With r²SCAN on HSE06 geometries, we obtain for Mg on Hf's site in HfO2 (space group Pca21) (charge -1, spin 1/2, about C1 symmetry, nucleus: O with 1 Mg at 2.11 Å and 2 Hf at 2.24 to 2.26 Å, with the most spin) (remark: this charge is never the stable one; the electron may be partly the host's own; in a test radical the isotropic part was over 25% off the all-electron value) an isotropic ¹⁷O hyperfine constant A_iso of -93.0 MHz and a ¹⁷O dipolar hyperfine coupling T (A∥ = a_iso + 2T) of -116 MHz.